Simulation summary

With PBEsol, we obtain for a neutral N vacancy (next to 2 Hf, 3 Ti and 1 Zr) in HfZrTi2N4 [C2/m] (32-atom cell, from the pure elements) a defect formation energy of 3.07 eV.

With r2SCAN, we obtain for a neutral Hg interstitial in MgHgTe2 [R3m] (28-atom cell, from the pure elements) a defect formation energy of 1.24 eV.

With LDA, we obtain for a neutral Ba vacancy (V_{Ba}) in BaZrO₃ [No. 65] (+0.8% biaxial (110) strain, 30-atom supercell, elemental reference states) (remark: doubtful: it includes the strain energy of another functional's geometry) a defect formation energy of 9.41 eV.

With PBE, we obtain for a neutral Ta-on-Li antisite (Ta_{Li}) in NaLiTa₂O₆ [No. 146] (vs. pure elements, 40 atoms/cell) a defect formation energy of 4.12 eV.

Calculations on neutral interstitial Te (Teᵢ) in Nb₅Te₄ [No. 87] (27-atom host supercell, Nb-rich regime) with PBE (remark: doubtful: it includes the strain energy of another functional's geometry) yield a defect formation energy of 7.34 eV.

Calculations on a neutral Si vacancy (site 3 of 7) in Si7CGe6 [R3m] (42-atom cell, from the pure elements) with r2SCAN (remark: doubtful: it includes the strain energy of another functional's geometry) yield a defect formation energy of 0.77 eV.

Calculations on a neutral Pb vacancy (V_{Pb}) (site 5 of 5) in Pb₅CdS₅Te [No. 1] (vs. pure elements, 24 atoms/cell) with MACE-MPA-0 (machine-learned potential) yield a defect formation energy of 1.61 eV.

With PET-OMat-S (machine-learned potential), we obtain for a neutral Zr vacancy (next to 3 C) in Hf3Zr3C2N2 [P1] (30-atom cell, from the pure elements) a defect formation energy of 4.50 eV.

With SevenNet-l3i5 (machine-learned potential), we obtain for a neutral Co vacancy (V_{Co}) in ScTiCo₄ [No. 216] (vs. pure elements, 24 atoms/cell) a defect formation energy of 1.50 eV.

Calculations on a neutral Ga-on-As antisite (site 3 of 4) in GaAl4As4Sb [R3m] (40-atom cell, from the pure elements) with PBE (remark: doubtful: it includes the strain energy of another functional's geometry) yield a defect formation energy of 2.09 eV.

With r2SCAN+SOC, we obtain for a neutral Hf vacancy (V_{Hf}) in Hf₂Ta₃C₅ [No. 71] (vs. pure elements, 30 atoms/cell) (remark: doubtful: it includes the strain energy of another functional's geometry) a defect formation energy of 6.07 eV.

Calculations on a neutral interstitial H atom (Hᵢ) in InGaAl₂O₆ [No. 146] (vs. pure elements, 40 atoms/cell) with SevenNet-l3i5 (machine-learned potential) yield a defect formation energy of 1.62 eV.